{"compound": "monoclinic Sc2InAl3Mg3O12", "space_group": "Cm", "method": "LDA", "remark": "doubtful", "hole mass (harmonic mean over directions) [m_e]": 2.332}
{"compound": "cubic SiGe3C4", "space_group": "P-43m", "system": "uniaxial strain ∥ [001]: +2%", "method": "GFN1-xTB (tight binding)", "remark": "doubtful", "hole mass (harmonic mean over directions) [m_e]": 0.709}
{"compound": "NaAuO2", "space_group": "C2/m", "method": "PW91", "remark": "doubtful", "hole mass (harmonic mean over directions) [m_e]": 2.530}
{"compound": "rhombohedral InGa4P3As2", "space_group": "R3m", "system": "+1% (10-10) biaxial strain", "method": "PBEsol", "hole mass (harmonic mean over directions) [m_e]": 0.128, "energy relative to the unstrained cell [meV/atom]": 1.950, "mean in-plane stress, positive in tension [GPa]": 1.494}